Computed values

Calculations on Ti$_{4}$Rh$_{2}$Zn$_{3}$ [C2/m] with r2SCAN yield a V$_{zz}$(Rh) of 7.58 ×10²¹ V/m² and a (V$_{xx}$ − V$_{yy}$)/V$_{zz}$ at the Rh site of 0.25.
Calculations on SnGeO$_{3}$ [R$\bar{3}$] with r2SCAN yield an average QTAIM charge of Sn of 1.46 e, an average QTAIM charge of Ge of 2.48 e and an average QTAIM charge of O of -1.31 e.
With r2SCAN+rVV10, we obtain for C$_{2}$H$_{12}$B$_{2}$N$_{2}$ [P2$_{1}$/c] a theoretical energy gap of 6.60 eV.
With r2SCAN, we obtain for ZrAu$_{2}$Zn$_{8}$ [Immm] a hyperbolic spectral bandwidth Δ(ħω) of 0.00 eV and an average interband ε₂ between 800 and 2500 nm of 45.
With r2SCAN, we obtain for CaAg$_{2}$Se$_{2}$ [P$\bar{3}$m1] a hole eff. mass (ab plane) of 1.1 m₀ and a m$_{h}$* along c of 0.48 m₀.
With r2SCAN+U, we obtain for RbMnMo$_{2}$O$_{8}$ [C2/m] an energy separation to the next valence band of the same spin of 0.71 eV.
Calculations on Nb$_{12}$AlSn$_{3}$ [Pmmm] with r2SCAN yield an interband contribution to ε$_{2}$ at 0.5 eV of 91, an interband contribution to ε$_{2}$ at 0.75 eV of 53, an interband contribution to ε$_{2}$ at 1 eV of 34, an interband contribution to ε$_{2}$ at 1.25 eV of 38, an interband contribution to ε$_{2}$ at 1.5 eV of 32 and an interband contribution to ε$_{2}$ at 2 eV of 26.
Calculations on TmPdZn [P$\bar{6}$2m] with r2SCAN yield an unscreened free-carrier plasma energy ħω_p of 3.99 eV, a lowest bare plasma energy over all polarisations of 3.42 eV, a lowest plasmon energy of 13.02 eV, a localised surface plasmon Q factor (−ε$_{1}$/ε$_{2}$) for 633 nm light of 0.71, a percentage of solar radiation absorbed by an opaque slab of 34 % and a visible light transmittance of a 10 nm film of 39 %.
Calculations on Y$_{2}$Ta$_{4}$Zn$_{3}$N$_{3}$ [C2/c] with r2SCAN yield a Fermi-level density of states of 0.45 per eV per atom.
With r2SCAN, we obtain for Sr$_{2}$YMnS$_{5}$ [Cmc2$_{1}$] a mean local plus induced spin moment per Mn atom of 4 μB.
Calculations on BaMg$_{8}$Zn$_{4}$ [I4/mmm] with r2SCAN yield a formation energy from the elements of -0.11 eV atom⁻¹.
With r2SCAN+rVV10, we obtain for CeAgBr4 [P2/m] a cell volume per atom of 31.4 A^3/atom.